Simulation summary

compound	symmetry	case	method	remark	result
CaMgV₄O₁₀	Amm2	-	DFT (PBEsol)	-	magnetization M 0.25 μB per atom
K₂Cu₂CrTe₄	C2/m	-	DFT (PBEsol)	-	mean atomic volume 26.1 Å³ per atom
Cu₃SbTe₄	C2/m	-	r2SCAN-L	-	DOS near E_F (about ±0.2 eV) 0.414 states/eV per atom
WMoO₆	-	2D slab	LDA+U	doubtful	ionisation energy 9.02 eV
Ga6As3P2Sb	Cm	+3% uniaxial strain along [001]	LC-ωPBE	doubtful	refractive index at 589 nm 2.648; imaginary part of the refractive index at 589 nm 0.000
RhCo₃Ag₃Cu	P4̄m2	under biaxial strain of -2.25% in the (110) plane	r2SCAN meta-GGA	-	DOS near E_F (about ±0.2 eV) 0.773 states/eV per atom; spin polarisation near the Fermi level -66.97 %; largest on-site spin moment 2.058 μ_B
Ag13In3	Amm2	+2% uniaxial strain along [100], other dimensions held	HSE06 hybrid DFT	-	calculated energy band gap 0.00 eV
PdAgZnAl	P4̄3m	-	BEEF-vdW	doubtful: it includes the strain energy of another functional's geometry	enthalpy of formation -0.34 eV atom⁻¹
Rb₂LaBiS₄	P2/m	P = 1 GPa	sX-LDA	-	calculated energy band gap 2.32 eV
Ni₂Pd₂Au₃In₂	P1	Cm ordered phase	SG4	-	DOS near E_F (about ±0.4 eV) 0.588 states/eV per atom
W₂Co₃Ni₃	R32	under biaxial strain of +0.75% in the (0001) plane	DFT (PBEsol)	-	mean atomic volume 11.6 Å³ per atom
SrAuAl	Pnma	-	r2SCAN meta-GGA	-	mean atomic volume 23.6 Å³ per atom